Simulation summary

Compound	Symmetry	Case	Method	Result
Zr2SnPtSe8	P3m1	-	rVV10	DOS within ~0.4 eV of EF 0.183 states/eV per atom; isotropic shear modulus μ (Hill approximation) 21.28 GPa; modulus of elasticity (Hill average) 53.85 GPa; single-crystal elastic constant C11 111.0 GPa; single-crystal elastic constant C12 30.56 GPa; single-crystal elastic constant C13 17.98 GPa
FeMn4	I4/m	at 8 GPa	PBEsol	DOS within ~0.4 eV of EF 1.253 states/eV per atom; maximum zone-centre phonon frequency ω_max of the modelled cell 300.3 cm⁻¹; maximum site-projected spin moment 1.084 μB